MFM capacitor at V = 0 (film: Pca21 ZrO2 (001), both electrodes: TiN (111) with Ti termination), 8 cation planes thick, rock-salt TiN strained to fit the film, abrupt single-domain model, polarization counted from cubic fluorite, with 1/2 O removed and 1/2 N added for each outermost cation at its top interface by LDA on r2SCAN+rVV10 geometries (remark: not checked against measurements) → up-polarity energy with respect to down polarity -0.19 J/m^2
wurtzite Al0.67Sc0.33N(0001) capacitor with short-circuited Mo(110) electrodes, 8 cation planes thick, ordered alloy with zigzag chains of the rarer cation, bcc Mo strained to fit the film, single domain, with Y in place of all the outermost cations at its top interface by PBEsol with a finer k-mesh on r2SCAN+rVV10 geometries (remark: not checked against measurements; an interface reacted; an energy is sensitive to spin) → up-polarity energy with respect to down polarity 0.34 J/m^2
Ru/o-ZrO2/Ru stack in short circuit ((111)-oriented Pca2_1 film, (0001)-oriented metal), 6 cation planes thick, hcp Ru strained to fit the film, abrupt single-domain model, polarization counted from cubic fluorite, with 1/2 F added for each outermost cation at its top interface by PBEsol on r2SCAN+rVV10 geometries (remark: not checked against measurements) → up-polarity energy with respect to down polarity -0.28 J/m^2
a shorted capacitor of wurtzite AlN (0001) between Ru(0001) electrodes, 8 cation planes thick, hcp Ru strained to fit the film, abrupt single-domain model, with 1/3 H added for each outermost cation at its top interface by r2SCAN+rVV10 (remark: not checked against measurements) → up-polarity energy with respect to down polarity -0.40 J/m^2, top-electrode voltage that equalises the energies of the two polarisation states (to first order) 0.15 V
slab of Pca2_1 Hf0.5Zr0.5O2(111) in contact on both sides with the (111) surface of short-circuited platinum electrodes, 6 cation planes thick, ordered alloy, fcc Pt strained to fit the film, abrupt single-domain model, polarization counted from cubic fluorite, with W in place of all the outermost cations and 1 O added for each outermost cation at its top interface by spin-polarized r2SCAN+rVV10 on geometries relaxed without spin (remark: not checked against measurements; an electrode reconstructed) → up-polarity energy with respect to down polarity 0.30 J/m^2
short-circuited TiN(111)/wz-Al0.67Sc0.33N(0001)/TiN(111) heterostructure with each electrode terminated by its Ti plane, 8 cation planes thick, ordered alloy with zigzag chains of the rarer cation, rock-salt TiN strained to fit the film, single domain, with Ga in place of all the outermost cations at its top interface by RPBE on r2SCAN+rVV10 geometries (remark: not checked against measurements; the electrode is strained by up to 5.6%; an interface reacted) → up-polarity energy with respect to down polarity -1.22 J/m^2
a shorted capacitor of polar (Pca21) Hf0.5Zr0.5O2 (001) between O-ended RuO2(100) electrodes, 8 cation planes thick, ordered alloy, rutile RuO2 strained to fit the film, abrupt single-domain model, polarization counted from cubic fluorite, with 1 O removed for each outermost cation at its top interface by PBEsol with a finer k-mesh on r2SCAN+rVV10 geometries (remark: not checked against measurements; an electrode reconstructed; an energy is sensitive to spin) → up-polarity energy with respect to down polarity 0.27 J/m^2
MFM capacitor at V = 0 (film: Pca21 Hf0.5Zr0.5O2 (001), both electrodes: TiN (111) with Ti termination), 8 cation planes thick, ordered alloy, rock-salt TiN strained to fit the film, single domain, polarization counted from cubic fluorite, with Ge in place of all the outermost cations at its top interface by spin-polarized r2SCAN+rVV10 on geometries relaxed without spin (remark: not checked against measurements; an interface reacted) → up-polarity energy with respect to down polarity -0.99 J/m^2
tetragonal PbZr0.5Ti0.5O3(001) thin film (space group P4mm) with nickel (001) top and bottom electrodes shorted together, 16 cation planes thick, ending in (Zr,Ti)O2 below and PbO above, ordered alloy, fcc Ni strained to fit the film, single domain by PBEsol with a finer k-mesh on r2SCAN+rVV10 geometries (remark: not checked against measurements; an interface reacted) → up-polarity energy with respect to down polarity -0.41 J/m^2
a shorted capacitor of polar (Pca21) Hf0.5Zr0.5O2 (111) between Ru(0001) electrodes, 6 cation planes thick, ordered alloy, hcp Ru strained to fit the film, abrupt single-domain model, polarization counted from cubic fluorite, with V in place of all the outermost cations and 1/2 O added for each outermost cation at its top interface by RPBE on r2SCAN+rVV10 geometries (remark: not checked against measurements) → up-polarity energy with respect to down polarity -0.37 J/m^2
a shorted capacitor of polar (Pca21) Hf0.5Zr0.5O2 (001) between O-ended IrO2(100) electrodes, 8 cation planes thick, ordered alloy, rutile IrO2 strained to fit the film, abrupt single-domain model, polarization counted from cubic fluorite, with 1/2 N added for each outermost cation at its top interface by PBEsol with a finer k-mesh on r2SCAN+rVV10 geometries (remark: not checked against measurements; an electrode reconstructed) → up-polarity energy with respect to down polarity -0.24 J/m^2